{"compound": "beta-Si3N4", "space_group": "P63/m, #176", "system": "nitrogen–silicon divacancy (V_N–V_Si), 3-fold Si-coordinated N site, mean distance 1.73 Å, total magnetic moment 1 μB for q = -2 and 0 μB for q = -3", "method": "r2SCAN", "remark": "one charge is never the lowest (negative U)", "mass-weighted displacement ΔQ between the charge states (-2/-3) [amu^½ Å]": 1.14, "largest displacement of an atom between the charge states (-2/-3) [Å]": 0.14}
{"compound": "monoclinic ZrO2", "space_group": "P21/c, #14", "system": "Te dopant on an O site (Te_O), 4-fold Zr-coordinated O site, mean distance 2.21 Å, total magnetic moment 1 μB for q = +5 and 0 μB for q = +4, metastable configuration for q = +5", "method": "r2SCAN", "remark": "it has rearranged away from the named sites; one charge is never the lowest (negative U); an unsure charge correction", "mass-weighted displacement ΔQ between the charge states (+5/+4) [amu^½ Å]": 2.90, "largest displacement of an atom between the charge states (+5/+4) [Å]": 0.18}
{"compound": "InGaZnO4", "space_group": "P2/m", "system": "Sn on Ga's site next to a vacancy of O, with its cations ordered, on the O site with 2 Ga + 2 Zn neighbours at a mean 1.99 Å, net spin 0 μB at charge +3 and 1 μB at charge +2, in a metastable form at charge +3", "method": "HISS", "remark": "one charge is never the lowest (negative U); the pair isn't bound at some charges", "mass-weighted displacement ΔQ between the charge states (+3/+2) [amu^½ Å]": 5.39, "largest displacement of an atom between the charge states (+3/+2) [Å]": 0.39}
{"compound": "monoclinic HfO2", "space_group": "P21/c", "system": "interstitial Co, net spin 2 μB at charge +1 and 1 μB at charge 0, in a metastable form at charge +1", "method": "r2SCAN", "mass-weighted displacement ΔQ between the charge states (+1/0) [amu^½ Å]": 4.28, "largest displacement of an atom between the charge states (+1/0) [Å]": 0.29}
{"compound": "α-quartz SiO2", "space_group": "P3221", "system": "Nb on Si's site, net spin 2 μB at charge -1 and 1 μB at charge -2", "method": "HSE06", "mass-weighted displacement ΔQ between the charge states (-1/-2) [amu^½ Å]": 10.65, "largest displacement of an atom between the charge states (-1/-2) [Å]": 1.42}
{"compound": "wurtzite AlN", "space_group": "P63mc", "system": "C on N's site, net spin 2 μB at charge +1 and 1 μB at charge 0", "method": "HSE06", "mass-weighted displacement ΔQ between the charge states (+1/0) [amu^½ Å]": 1.33, "largest displacement of an atom between the charge states (+1/0) [Å]": 0.15}
{"compound": "α-Al2O3", "system": "Y dopant on an Al site (Y_Al), total spin moment of 1 μB in the +1 charge state and 0 μB in the 0 charge state", "method": "HISS", "mass-weighted displacement ΔQ between the charge states (+1/0) [amu^½ Å]": 2.19, "largest displacement of an atom between the charge states (+1/0) [Å]": 0.22}
{"compound": "c-Si", "system": "divacancy (V_Si–V_Si), total spin moment of 0 μB in the 0 charge state and 1 μB in the -1 charge state", "method": "HISS", "remark": "may be a broken-symmetry spin state; the spin is unsure", "mass-weighted displacement ΔQ between the charge states (0/-1) [amu^½ Å]": 3.56, "largest displacement of an atom between the charge states (0/-1) [Å]": 0.28}
{"compound": "wurtzite GaN", "space_group": "P63mc", "system": "W on Ga's site, net spin 0 μB at charge +3 and 1 μB at charge +2", "method": "HISS", "mass-weighted displacement ΔQ between the charge states (+3/+2) [amu^½ Å]": 1.46, "largest displacement of an atom between the charge states (+3/+2) [Å]": 0.08}
{"compound": "cubic diamond (C)", "system": "Ge–vacancy pair (Ge_C–V_C), total spin moment of 2 μB in the 0 charge state and 1 μB in the -1 charge state", "method": "DD-r2SCAN", "mass-weighted displacement ΔQ between the charge states (0/-1) [amu^½ Å]": 0.22, "largest displacement of an atom between the charge states (0/-1) [Å]": 0.02}
{"compound": "β-Ga2O3", "space_group": "C2/m", "system": "interstitial C, net spin 1 μB at charge +1 and 0 μB at charge 0, in a metastable form at charge +1", "method": "DD-r2SCAN", "remark": "one charge is never the lowest (negative U)", "mass-weighted displacement ΔQ between the charge states (+1/0) [amu^½ Å]": 2.39, "largest displacement of an atom between the charge states (+1/0) [Å]": 0.19}
{"compound": "interstitial O near the interface of amorphous HfO2 on amorphous In3GaZn2O8", "system": "0.9 Å into the amorphous HfO2 from interface 1, bonded to 2 Hf + 1 O at charge +1, bonded to 1 Hf + 1 In + 1 Zn at charge -2", "method": "HSE06", "remark": "one site in one model; a metastable level; this method missed its lab check; includes rebonding", "mass-weighted displacement ΔQ between the charge states (0/-1) [amu^½ Å]": 11.0}